[transition-state theory on rev-vdW-DF2//r2SCAN+rVV10] bare W(110) surface, reaction CH3O3S* + H2O → MeSO3H + OH* at a full inhibitor layer of methanesulfonic acid (bound by MeSO3H → CH3SO3* + ½ H2; 6.1 per nm²), 1.48 nm² cell, gas at 10 Pa (remark: r2SCAN+rVV10 missed its lab check on layers' densities and losses; a higher saddle may lie on the way; a lower path may exist; includes a rearrangement of the surface; the loss may only thin the layer; the top comes before the co-reactant splits): log10 of the net rate per site in s⁻¹, ignoring competing reactions (150 °C) = -11.7, log10 of the net rate per site in s⁻¹, ignoring competing reactions (250 °C) = -7.0, log10 of the net rate per site in s⁻¹, ignoring competing reactions (350 °C) = -5.2, log10 of the net rate per site in s⁻¹, ignoring competing reactions (450 °C) = -4.3
[r2SCAN+rVV10//rev-vdW-DF2] an adlayer of atomic N on Ni(111), 0.85 nm² cell (remark: not checked against measurements): mean formation energy per adsorbate (1.2 per nm², against N2(g)) = -0.25 eV, mean formation energy per adsorbate (4.7 per nm², against N2(g)) = -0.22 eV, mean formation energy per adsorbate (7.1 per nm², against N2(g)) = -0.13 eV
[optB88-vdW//rev-vdW-DF2] bond scission of adsorbed SiIN(CH3)2 that gives N(CH3)2* and SiI* on the Si-terminated (10-12) surface of TaSi2 (remark: not checked against measurements): reaction energy (each species adsorbed separately) = -0.22 eV
[RPBE//rev-vdW-DF2] CH3CH(CH3)NCHCHNC(CH3)CH3 adsorbed on the Al/Co-terminated CoAl(110) surface (remark: the same calculation in rev-vdW-DF2 missed its lab check): formation energy (against CH4(g), NH3(g) and H2(g)) = 9.31 eV
[LAK ΔSCF on r2SCAN geometries] amorphous multicomponent oxide with In, Ga and Zn cations in a mole ratio of 4:1:1, O atom (of those within 4 Å) whose 1s level changes most at an O vacancy (charge +2) (remark: not checked against measurements; a learned potential made the glass; some sites include a lasting rearrangement of the glass): scatter (1σ) of the core-level O 1s binding-energy shift (over 16 sites) = 0.33 eV
[transition-state theory on HSE06-D3(BJ)//r2SCAN+rVV10] β-phase Si3N4(0001) at coverages of 6.0 NH2 nm⁻² and 6.0 NH nm⁻², reaction N-H* + SiHCl3 → N-SiCl3* + H2 (first ligand exchange), 1.50 nm² cell (remark: r2SCAN+rVV10 missed its lab check on barriers): log10 of the rate constant of crossing the barrier in s⁻¹ (from the adsorbed state, 300 °C) = 1.6, log10 of the rate constant of crossing the barrier in s⁻¹ (from the adsorbed state, 400 °C) = 3.1
[DFT-r2SCAN] a-InGaZnO4 obtained at a quenching rate of 3 K ps⁻¹, O atom (bonded to 2 Ga and 2 Zn; 2.68 Å from the defect) at an O vacancy holding one H (charge +1; as H on metal; the missing O was bonded to 1 In and 2 Ga; nearest metals Ga at 1.5 Å, Ga at 2.0 Å, In at 2.5 Å, In at 3.2 Å and Ga at 3.6 Å) (remark: not checked against measurements; a learned potential made the glass; includes a lasting rearrangement of the glass; without the cell's charged background, about 0.2 eV higher per unit of positive charge; with the core hole its sign may differ): initial-state O 1s binding-energy shift (relative to its element's mean in the defect-free film) = 0.35 eV, initial-state O 1s binding-energy shift (relative to the same atom without the defect) = -0.47 eV
[PBE0-D3(BJ)] the gas-phase reaction In(vinyl)Cl2 → InHCl2 + C2H2 (remark: not checked against measurements): activation enthalpy at 298 K (one step) = 259.5 kJ/mol, activation entropy at 298 K and 1 bar (one step) = -4 J/(mol K)
[PBE0-D3(BJ)//ωB97X-D3(BJ)] ionizing electron–GaH3(CO) collision producing GaH3 + CO⁺ + 2e in the gas phase (remark: not checked against measurements): thermochemical threshold energy at 0 K = 14.34 eV
[ωB97M-V/SMD//B3LYP-D4] third transition state in the aqueous oxidation of the Si-As bond of Si(OH)3-AsH2 (a cluster model of arsenic-doped silicon) by peracetic acid, 3 further explicit waters, etchant at 1 mol/L, multistep oxidation; at this point: Si-As breaks: Si-As Wiberg bond order (bond to the leaving group) = 0.40, intrinsic atomic orbital charge on the central Si = 1.78 e, intrinsic atomic orbital charge on the leaving As = 0.72 e
[DFT-r2SCAN] Ge (space group Fd-3m), oxygen interstitial at the 90° Shockley partial, Burgers vector 1/6⟨112⟩, line along ⟨110⟩, glide plane (111), core structure: glide set, with the double-period reconstruction, one defect per 16.1 Å of line (remark: this method missed its lab check in Si): binding energy to the dislocation (positive if they attract, charge 0) = 0.95 eV
[B2GP-PLYP-D3(BJ)//ωB97X-D3(BJ)] the gas-phase dissociative electron attachment e⁻ + GeH(OH) → GeH + OH⁻ (remark: not checked against measurements): thermochemical threshold energy at 0 K = 2.54 eV
[r2SCAN+rVV10] Si(100)-(2×1), with one OH and one H on each dimer, and every OH on the same side of the row, O atom (in O3Ru; bonded to Ru, and to Si of the surface; accepting an H bond from O) of reacted RuO4 (split into O2Ru (on Si) and 2 × O (on Si)), coverage 0.85 per nm² (remark: other products may be lower): bond length O-Ru = 2.08 Å, bond length O-Si (to the surface) = 1.63 Å, hydrogen-bond length from H to its acceptor (accepted from O) = 1.80 Å, height above the adsorbate-free surface's top heavy atom = -0.3 Å
[DFT-r2SCAN] Ag solute at the Σ5(210)[001] STGB in fcc Rh, substituting for Rh 2.8 Å from the boundary plane, one solute atom per 0.81 nm² (remark: this method missed its lab check): segregation energy from a substitutional site in bulk Rh (negative if bound) = -0.09 eV
[r2SCAN on HSE06 geometries] sinoite (Si2N2O), C_N, charge 0, spin 1/2, about C1 symmetry, nucleus: N with 3 Si at 1.72 to 1.73 Å, 2.82 Å from the atom with the most spin: quadrupole coupling eQVzz/h of ¹⁴N = -2.05 MHz, net spin on the atom (in its Voronoi cell) = 0.034 electrons
[DFT-r2SCAN] Nb (space group Im-3m), free-standing [111] NW (diameter 0.49 nm), 3 atoms per repeat, 300 K, current along the wire (remark: not checked against measurements; magnetic here, unlike the bulk, perhaps spuriously; functionals differ widely on its moments; another spin state competes): ballistic conductance (Fermi level shifted by -0.2 eV) = 2.89 G₀, ballistic conductance (Fermi level shifted by -0.1 eV) = 2.25 G₀, ballistic conductance (Fermi level shifted by +0.1 eV) = 4.03 G₀, ballistic conductance (Fermi level shifted by +0.2 eV) = 3.57 G₀
[B2GP-PLYP-D3(BJ)//ωB97X-D3(BJ)] gaseous Sb(vinyl)2, name: divinylantimony (remark: not checked against measurements): vertical ionization energy = 7.08 eV, adiabatic ionization energy = 7.08 eV, vertical electron affinity = 1.18 eV, adiabatic electron affinity = 1.31 eV, anion vertical detachment energy = 1.30 eV
[r2SCAN+rVV10] Gd-doped monoclinic HfO2 (P21/c) with Gd on 6.25% of cation sites and charge-compensating vacancies on 1.56% of O sites, clamped to the polar phase's (111) plane at 0% biaxial strain, in its own lowest orientation, one quasi-random Hf30Gd2O63 cell (remark: the monoclinic phase is strongly distorted): density = 9.839 g/cm³, effective polar phonon frequency = 267 cm-1
[RPBE on rescaled r2SCAN geometries] Ag (space group Fm-3m), freestanding 2.37 nm thick membrane with (111) surface orientation, made, 10 atomic layers (remark: this method missed its lab check on elements' work functions): work function = 4.15 eV
[a collision-limit estimate on r2SCAN-D4//PBE0-D3(BJ)] gas-phase reaction GeMe3(SiMe3) → GeMe3 + SiMe3 (remark: not checked against measurements): log10 of an upper bound on the high-pressure rate constant in s⁻¹ (200 °C) = -12.8, log10 of an upper bound on the high-pressure rate constant in s⁻¹ (300 °C) = -7.2, log10 of an upper bound on the high-pressure rate constant in s⁻¹ (400 °C) = -3.3
[r2SCAN+rVV10//rev-vdW-DF2] the reaction SiCl4* → SiCl3* + Cl* on Si-terminated CoSi2(111) (remark: not checked against measurements): reaction energy (each species adsorbed separately) = -1.03 eV
[ωB97M-V/SMD//B3LYP-D4 with no outer waters] aqueous [MoF(OH)3(H2O)2], distorted octahedral, triplet: Wiberg bond order from Mo to F = 0.55, lowest Wiberg bond order from Mo to hydroxide = 0.73, highest Wiberg bond order from Mo to hydroxide = 0.84, lowest Wiberg bond order from Mo to water = 0.22, highest Wiberg bond order from Mo to water = 0.29
[r2SCAN+rVV10] substrate-free alpha-Al2O3 film (R-3c corundum) with (0001) orientation and 8 layers of cations, indexed on a 4.8 × 4.8 × 13.0 Å cell, with 1 NH3 taken up on each face per 20 Å² cell (remark: not checked against measurements; sensitive to the arrangement of H): magnitude of the difference between its faces' vacuum levels = 0.00 eV, change in ionisation energy from the bare film (from the bulk band edge, mean of both faces) = -3.92 eV
[rev-vdW-DF2] adsorbed H atom on the Si-terminated tetragonal MoSi2(112) surface precovered with 4.8 Si atoms/nm², 1.24 nm² cell: net Bader charge on the adsorbate = -0.62 e, work function change on adsorption = 0.00 eV, highest harmonic wavenumber of the adsorbate = 2000 cm-1
[rev-vdW-DF2] Pt(CH3)(CO)2 adsorbed on Si-terminated PtSi(011) (axes b < a < c): shortest bond from adsorbate Pt to surface Si = 2.50 Å, shortest bond from adsorbate Pt to surface Pt = 3.07 Å, longest Pt-C bond length within the adsorbate = 2.19 Å, C-H bond length within the adsorbate = 1.09 Å, C-O bond length within the adsorbate = 1.15 Å
[r2SCAN+rVV10] polar Pca2₁ HfO2 containing Sc on 12.5% of cation sites together with compensating O-site vacancies on 3.12% of O sites, (111) film at -2% biaxial strain, one quasi-random Hf28Sc4O62 cell: effective coordination number of Sc = 6.1, mean bond length of Sc = 2.115 Å, effective coordination number of Hf = 6.6, mean bond length of Hf = 2.114 Å, effective coordination number of O = 3.4, mean bond length of O = 2.114 Å
[RPBE ΔSCF on r2SCAN+rVV10 geometries] O(2×1)/Mo(110) with threefold-hollow adsorption at θ_O = 0.5, N atom (bonded to 4 Mo of the surface) of adsorbed atomic N, coverage 0.89 per nm² (remark: not checked against measurements): core-level N 1s binding-energy shift (relative to N bonded to 3 H in gaseous NH3, after adding the adsorbate-free surface's work function) = -3.61 eV
[ωB97M-V/SMD//B3LYP-D4 with 12 explicit outer waters and a learned potential's vibrations] aqueous conversion of [Ru(OH)4(H2O)2]⁻ (octahedral, doublet) to [Ru(OH)4]⁻ (square planar, quartet), balanced by liquid water (remark: not checked against measurements; unsure by about 10 kJ/mol): standard Gibbs energy change at 25 °C = 79.0 kJ/mol
[DD-PBE0 on HSE06 geometries] h-BN (space group P63/mmc), Va_B, at the measured lattice, charge -2, spin 1/2, about Cs symmetry, nucleus: B with 3 N at 1.39 to 1.47 Å, 1.39 Å from the atom with the most spin, mean of 2 alike: isotropic ¹¹B hyperfine coupling a = -8.14 MHz, axial ¹¹B hyperfine coupling b (A∥ = a + 2b) = 3.37 MHz, quadrupole coupling eQVzz/h of ¹¹B = 3.58 MHz, net spin on the atom (in its Voronoi cell) = -0.005 electrons
[DFT-r2SCAN] amorphous multicomponent oxide with In, Ga and Zn cations in a mole ratio of 2:1:1, O atom (bonded to 2 In and 1 Ga; to 3 In and 1 Ga without the defect; 2.69 Å from the defect) at an O vacancy (charge +2; the missing O was bonded to 2 In and 2 Ga; nearest metals In at 2.2 Å, In at 2.5 Å, Ga at 2.5 Å, Ga at 2.6 Å and In at 3.0 Å) (remark: such values missed their lab check; a learned potential made the glass; includes a lasting rearrangement of the glass): quadrupole coupling C_Q of ¹⁷O = 3.41 MHz, field-gradient asymmetry η = 0.55
[r2SCAN-D4//ωB97X-D3(BJ)] gaseous MoCl(OEt), name: chloro(ethoxo)molybdenum: electronic energy of the triplet relative to the quintet = 0.72 eV
[DFT-r2SCAN] HfO2 (monoclinic, P21/c), clamped to the polar phase's (011) plane at -3% biaxial strain, in its own lowest orientation (remark: not checked against measurements): shortest edge of the pseudocubic cell = 5.089 Å, middle edge of the pseudocubic cell = 5.146 Å, longest edge of the pseudocubic cell = 5.382 Å